Crystal & Symmetry & Functional & Remark & ΔHf [eV atom⁻¹] \\
\hline
CdMg3STe3 & R3m & r2SCAN+rVV10 & - & -1.01 \\
BaMg2Pb3S6 & C2/m & MACE-MPA-0+D3(BJ) (machine-learned potential) & - & -1.14 \\
MgAs2 & I4122 & PBEsol+D3 & - & -0.32 \\
LaYPd2 & Fm-3m & MS-B86bl & doubtful: it includes the strain energy of another functional's geometry & -0.79 \\
Rh2GaB2 & I4/mmm & DFT-LDA & - & -0.38 \\
GaSiP & R3m & optB88-vdW & doubtful: it includes the strain energy of another functional's geometry & -0.24 \\
ZrNbGe2Sb2 & P4mm & hybrid DFT (HSE06) & - & -0.57 \\
Cd3Pt6CoNi2 & C2/m & AM05 & doubtful: it includes the strain energy of another functional's geometry & -0.10 \\
V4NiPd & Cmmm & r2SCAN+rVV10 & - & -0.15 \\
Ti2PdAu & Fm-3m & hybrid DFT (HSE06) & - & -0.35 \\
BaAlSnH & P3m1 & DFT (PBEsol) & - & -0.56 \\
CsVS3 & C2221 & DFT-LDA & - & -1.36 \\
Ge3Pb11 & R3m & MACE-MPA-0 (machine-learned potential) & - & 0.29 \\
Rh2PtInB & P4/mmm & DFT (r2SCAN) & - & -0.44 \\
YAgTe2 & Pmm2 & DFT (PBEsol) & - & -0.81 \\
SrCa2Ga2As4 & C2/m & DFT (PBEsol) & - & -0.81 \\
CsK3Se2 & P-4m2 & DFT (PBEsol) & - & -1.07 \\
LaAsS2 & Cm & PET-MAD-S 1.6+D3(BJ) (machine-learned potential) & - & -1.51 \\
HfRuNiZn & Pmmm & DFT (PBEsol) & - & -0.44 \\
SnGe7 & P-4m2 & DFT-LDA & - & 0.03 \\
In2Ga2AsSb3 & P3m1 & DFT (PBEsol) & - & -0.07 \\
Be2Zn3S2Se3 & R3m & hybrid DFT (HSE06) & doubtful: it includes the strain energy of another functional's geometry & -0.89 \\
YRuPdSi2 & I-4m2 & SCAN+rVV10 & doubtful: it includes the strain energy of another functional's geometry & -1.01 \\
In6SeS3 & Pm & DFT (r2SCAN) & - & -0.50 \\
Sn7Ge6Pb3 & Pm & DFT (r2SCAN) & - & 0.10 \\
TaCu & Cmcm & MACE-MPA-0 (machine-learned potential) & - & 0.08 \\
LaGeNO2 & Imma & MACE-MPA-0 (machine-learned potential) & - & -1.91 \\
Be2ZnCdSe4 & I-4 & PET-OMat-S (machine-learned potential) & - & -0.71 \\
TaW2N3 & P63mc & DFT (r2SCAN) & - & -0.33 \\
LaTi2CoIr & Cmcm & PET-OMat-S (machine-learned potential) & - & -0.53 \\
BaGa4Si3 & P4/mmm & SG4 & - & -0.19 \\
In3GaTe2Se2 & R3m & r2SCAN+D3(BJ) & - & -0.50 \\